| Formula | System | Theory | Remark | Result |
|---|---|---|---|---|
| clean (110) surface of tungsten | inhibitor layer of 1-hexyne (bound by BuCCH → C6H9* + ½ H2), cell footprint 1.48 nm² | r2SCAN+rVV10 | this method missed its lab check on layers' densities and losses | differential reaction energy per molecule between coverages of 4 and 4.7 nm⁻² -3.43 eV |
| amorphous Al2O3 with 7.2 OH per nm² | inhibitor layer of (dimethylamino)dimethyl(3,3,3-trifluoropropyl)silane (bound by SiMe2(C2H4CF3)(NMe2) + H* → SiC5H10F3* + C2H7N), 1.11 nm² cell | rev-vdW-DF2//r2SCAN+rVV10 | r2SCAN+rVV10 missed its lab check on layers' densities and losses; one patch of a glass that a learned potential made; the slab has a lower form | differential reaction energy per molecule between coverages of 0 and 0.9 nm⁻² -1.10 eV; differential reaction energy per molecule between coverages of 0.9 and 1.8 nm⁻² -1.25 eV; differential reaction energy per molecule between coverages of 1.8 and 2.7 nm⁻² -0.65 eV |
| bare Cu(100) | inhibitor layer of (dimethylamino)trimethylsilane (bound by SiMe3(NMe2) → SiC5H14N* + ½ H2), 1.01 nm² cell | optB88-vdW//r2SCAN+rVV10 | r2SCAN+rVV10 missed its lab check on layers' densities and losses; its electronic state is in doubt; the full layer is unfavourable at 200 °C and 100 Pa | differential reaction energy per molecule between coverages of 2 and 3 nm⁻² 1.08 eV |
| amine-functionalized monoclinic HfO2(001) bearing 3.8 bridging NH2 and 3.8 bridging OH groups per square nanometer | inhibitor layer of butanethiol (bound by BuSH + NH2* → C4H9S* + NH3), cell footprint 1.06 nm² | r2SCAN+rVV10 | this method missed its lab check on layers' densities and losses; the slab has a lower form | differential reaction energy per molecule between coverages of 0 and 0.9 nm⁻² -0.26 eV; differential reaction energy per molecule between coverages of 0.9 and 1.9 nm⁻² -0.36 eV; differential reaction energy per molecule between coverages of 1.9 and 2.8 nm⁻² -0.43 eV; differential reaction energy per molecule between coverages of 2.8 and 3.8 nm⁻² -0.48 eV |
| amorphous SiO2 with 4.1 OH per nm² | inhibitor layer of acetic acid (bound by AcOH + OH* → C2H3O2* + H2O), 1.45 nm² cell | ωB97M-V//r2SCAN+rVV10 | r2SCAN+rVV10 missed its lab check on layers' densities and losses; one patch of a glass that a learned potential made; the slab has a lower form | differential reaction energy per molecule between coverages of 0 and 0.7 nm⁻² -0.16 eV; differential reaction energy per molecule between coverages of 0.7 and 1.4 nm⁻² 0.16 eV; differential reaction energy per molecule between coverages of 1.4 and 2.1 nm⁻² -0.08 eV; differential reaction energy per molecule between coverages of 2.1 and 2.8 nm⁻² 0.14 eV; differential reaction energy per molecule between coverages of 2.8 and 3.4 nm⁻² 0.10 eV; differential reaction energy per molecule between coverages of 3.4 and 4.1 nm⁻² 0.52 eV |
| clean (110) surface of molybdenum | inhibitor layer of octylphosphonic acid (bound by OctPO3H2 → PC8H18O3* + ½ H2), cell footprint 1.54 nm² | optB88-vdW//r2SCAN+rVV10 | r2SCAN+rVV10 missed its lab check on layers' densities and losses | differential reaction energy per molecule between coverages of 3.9 and 4.6 nm⁻² -3.70 eV; differential reaction energy per molecule between coverages of 4.6 and 5.2 nm⁻² -2.56 eV; differential reaction energy per molecule between coverages of 5.2 and 5.9 nm⁻² -1.87 eV |
| clean (0001) surface of ruthenium | inhibitor layer of butyltrihydroxysilane (bound by Si(nBu)(OH)3 → SiC4H11O3* + ½ H2), cell footprint 1.57 nm² | rev-vdW-DF2//r2SCAN+rVV10 | r2SCAN+rVV10 missed its lab check on layers' densities and losses | differential reaction energy per molecule between coverages of 0 and 0.6 nm⁻² -1.52 eV; differential reaction energy per molecule between coverages of 0.6 and 1.3 nm⁻² -1.70 eV; differential reaction energy per molecule between coverages of 1.3 and 1.9 nm⁻² -2.39 eV; differential reaction energy per molecule between coverages of 1.9 and 2.5 nm⁻² -1.97 eV; differential reaction energy per molecule between coverages of 2.5 and 3.2 nm⁻² -2.01 eV; differential reaction energy per molecule between coverages of 3.2 and 3.8 nm⁻² -2.50 eV |
| TiN(100) (clean surface) | inhibitor layer of isopropanol (bound by iPrOH → C3H7O* + ½ H2), cell footprint 1.78 nm² | RPBE//r2SCAN+rVV10 | r2SCAN+rVV10 missed its lab check on layers' densities and losses; its electronic state is in doubt | differential reaction energy per molecule between coverages of 0 and 0.6 nm⁻² -0.49 eV; differential reaction energy per molecule between coverages of 0.6 and 1.1 nm⁻² -0.63 eV; differential reaction energy per molecule between coverages of 1.1 and 1.7 nm⁻² -0.42 eV; differential reaction energy per molecule between coverages of 1.7 and 2.2 nm⁻² -0.45 eV; differential reaction energy per molecule between coverages of 2.2 and 2.8 nm⁻² -0.73 eV; differential reaction energy per molecule between coverages of 2.8 and 3.4 nm⁻² -0.30 eV |